Calculated properties

thermal ALD of Ni2Si on Ni-terminated δ-Ni2Si(100) (axes b < a < c) from Ni(iPr-amd)2, then SiH2I2, doses: 10 Pa for 2 s then 100 Pa for 10 s, with 5 s purges, iPr-amd: N,N'-diisopropylacetamidinate
functional: a mean-field microkinetic model on rev-vdW-DF2 (worse than guessing on published processes)
remark: this model missed its lab check; growth from the precursor alone may be false; the model has no sink for the precursor's carbon, so any that stays limits growth; some by-products' volatility is assumed; saturation is unsure, as dense layers rebuild the surface; by-products leave only because the model's crowding weakens their binding; unlimited, CVD-like growth from an endless supply of gas, off the film's composition, with solid C favoured; the precursor alone deposits more if its residues can form a compound
net Ni growth per cycle (200 °C): 1.5 atoms/nm²
net Si growth per cycle (200 °C): 3.0 atoms/nm²

thermal ALD of NiSi$_{2}$ from bis(ethylcyclopentadienyl)nickel with subsequent SiH$_{3}$Cl doses, on the (111) face of NiSi$_{2}$ terminated by Si, doses: 10 Pa for 2 s then 100 Pa for 10 s, with 5 s purges
functional: a mean-field microkinetic model on RPBE//rev-vdW-DF2 (worse than guessing on published processes)
remark: this model missed its lab check; growth from the precursor alone may be false; the model has no sink for the precursor's carbon, so any that stays limits growth; saturation is unsure, as dense layers rebuild the surface; no growth of NiSi2; that may be false, as this functional puts deposition too far uphill
net Ni growth per cycle (100 °C): 0.00 atoms/nm²
net Si growth per cycle (100 °C): 0.00 atoms/nm²
net Ni growth per cycle (200 °C): 0.00 atoms/nm²
net Si growth per cycle (200 °C): 0.00 atoms/nm²
net Ni growth per cycle (300 °C): 0.00 atoms/nm²
net Si growth per cycle (300 °C): 0.00 atoms/nm²